Calculations on AlBN2 (R3m) (+2% equibiaxial strain in (0001)) with LDA yield a hole mass (harmonic mean over directions) of 0.688 m_e, an energy relative to the unstrained cell of 11.63 meV/atom and a mean in-plane stress, positive in tension of 11.22 GPa.